PBE0 predicts that InGaAl2N4 (P-42m, #111) (+1% biaxial strain in the (001) plane) has a theoretical band gap of 3.80 eV.

rVV10 predicts that ScPbPBr2 (P-6m2, #187) (remark: without LO-TO splitting) has a highest zone-center phonon of 380 cm⁻¹.

DFT (PBE) predicts that PbC6 (P6/mmm, #191) has a volume of 17.2 Å³ per atom.

DFT (r2SCAN) predicts that TaSiCSn (Pmm2, #25) has a density of states within about 0.2 eV of the Fermi level of 0.507 states/eV per atom and a mean Fermi velocity of 3.998 10⁵ m/s.

DFT (PBEsol) gives LaFeAl2O6 (P4/mmm) (remark: not the ground state) a density of states within about 0.2 eV of the Fermi level of 0.135 states/eV per atom, a spin polarisation near the Fermi level of -84.48 % and a largest spin moment on one atom of 3.821 μB.

DFT (PBEsol) gives RuWO5 (Amm2, #38) (+1.5% biaxial strain in the (100) plane) a longest distance from O to its first shell of neighbours of 2.106 Å and a strain normal to the (100) plane of -0.158 %.

DFT (PBEsol) predicts that Mn2Fe2Co10NiPd (I4/mmm, #139) (+1% biaxial strain in the (001) plane) has a volume of 10.9 Å³ per atom.

SevenNet-0 (machine-learned potential) gives LaYAl2O6 (Imm2) a formation energy of -3.32 eV per atom.